## interstitial C inside the layer in free-standing monolayer 2H-MoSe2
HSE06 results
most stable charge state for E_F at midgap: 0.00 e
upper end of the range of stable charges: 1 e
lower end of the range of stable charges: 0.00 e

## tantalum on the boron site in freestanding monolayer h-BN
dielectric-dependent range-separated hybrid r²SCAN results
most stable charge state for E_F at midgap: 0.00 e
upper end of the range of stable charges: 1 e
lower end of the range of stable charges: -1 e